Crystal	Symmetry	Theory	Electronic DOS in a window of about ±0.2 eV centered on the Fermi energy [states/eV per atom]	⟨vF⟩ [10⁵ m/s]	VRH shear modulus G [GPa]	E_VRH [GPa]	Orientationally averaged unscreened plasma frequency [eV]	Orientationally averaged ρλ figure of merit [10⁻¹⁶ Ω m²]
ZnTaPt2	Pmm2, #25	DFT (PBEsol)	0.549	4.738	71.03	192.9	5.083	10.49